First-principles data

aqueous species Pd(NH3)2(H2O)2²⁺, square planar, spin multiplicity 1; ωB97M-V/SMD//B3LYP-D4 with no outer waters; IAO partial charge of Pd: 0.96 e; avg. IAO charge per bound NH3: 0.34 e; average H2O ligand charge (IAO): 0.18 e; max q_IAO(H): 0.449 e
[Pd(C2H3N3)(OH)(H2O)2]⁺ cation in water, square planar, singlet, ligand bound by 1 ring N, protonated at ring N; ligand, in any protonation state: 1,2,4-triazole; ωB97M-V/SMD//B3LYP-D4 with no outer waters; IAO partial charge of Pd: 0.96 e; intrinsic atomic orbital charge on the 1,2,4-triazole ligand: 0.33 e; average H2O ligand charge (IAO): 0.14 e; partial charge on the hydroxide ligand from intrinsic atomic orbital analysis: -0.58 e; max q_IAO(H): 0.445 e
aqueous [Pd(NH3)3(OH)]⁺, square planar, singlet; ωB97M-V/SMD//B3LYP-D4 with no outer waters; IAO partial charge of Pd: 0.88 e; avg. IAO charge per bound NH3: 0.26 e; partial charge on the hydroxide ligand from intrinsic atomic orbital analysis: -0.67 e; max q_IAO(H): 0.371 e
aqueous [Pd(C3H4N2)(OH)(H2O)2]⁺, square planar, singlet, ligand bound by 1 ring N, protonated at ring N; ligand, in any protonation state: imidazole; ωB97M-V/SMD//B3LYP-D4 with no outer waters; IAO partial charge of Pd: 0.95 e; intrinsic atomic orbital charge on the imidazole ligand: 0.31 e; average H2O ligand charge (IAO): 0.16 e; partial charge on the hydroxide ligand from intrinsic atomic orbital analysis: -0.59 e; max q_IAO(H): 0.444 e